Computed values

Within PET-MAD-S 1.6 (machine-learned potential), ordered Sn₁.₅Ge₀.₅C [I-4m2, #119] is found to have a shear modulus (VRH average) of 44.85 GPa, a Young's modulus E in the Hill approximation of 116.2 GPa, an elastic tensor component C11 of 155.2 GPa, an elastic tensor component C12 of 52.05 GPa, an elastic tensor component C13 of 73.34 GPa and an elastic tensor component C33 of 143.2 GPa.
Within PET-MAD-S 1.6 (machine-learned potential), Rb₄PBr [P-6m2, #187] is found to have a bulk elastic modulus of 12 GPa.